Calculations on AlB2-type CrB2 (space group P6/mmm) with PBEsol (remark: without LO-TO splitting) yield a maximum zone-center phonon frequency (no LO-TO splitting) of 947 1/cm.

With PBEsol, we obtain for Ga1 O3 Sc1 (space group R3m) (fixed GaAlO<sub>3</sub> cell) (remark: without LO-TO splitting) a maximum zone-center phonon frequency (no LO-TO splitting) of 864 1/cm.

With PBEsol, we obtain for Bi1 In4 (space group P-3m1) (remark: without LO-TO splitting) a maximum zone-center phonon frequency (no LO-TO splitting) of 113 1/cm.

With PBEsol, we obtain for Cd2 Mg2 S3 Se1 (space group Pmm2) (remark: without LO-TO splitting) a maximum zone-center phonon frequency (no LO-TO splitting) of 340 1/cm.

Calculations on B4 C2 Rh1 Ru3 Y2 (space group C222) with MACE-MPA-0 (machine-learned potential) (remark: without LO-TO splitting) yield a maximum zone-center phonon frequency (no LO-TO splitting) of 1207 1/cm.

Calculations on F2 H1 Tl1 (space group P6<sub>3</sub>/mmc) with SevenNet-0 (machine-learned potential) (remark: without LO-TO splitting) yield a maximum zone-center phonon frequency (no LO-TO splitting) of 1922 1/cm.

Calculations on Co1 H6 Li1 Na2 (space group Fm-3m) with PBEsol (remark: without LO-TO splitting) yield a maximum zone-center phonon frequency (no LO-TO splitting) of 1908 1/cm.

With PBEsol, we obtain for Co1 Fe1 Ge1 V1 (space group P4mm) (remark: without LO-TO splitting) a maximum zone-center phonon frequency (no LO-TO splitting) of 317 1/cm.